| Crystal | Symmetry | System | Functional | Remark | Surface formation energy [J m-2] |
|---|---|---|---|---|---|
| NaFeO2 | P213 | (100) surface | r²SCAN | perhaps lowered by a distortion | 0.93 |
| Hf2MnIr | Fm-3m | (111) facet, no spin | r²SCAN | - | 2.89 |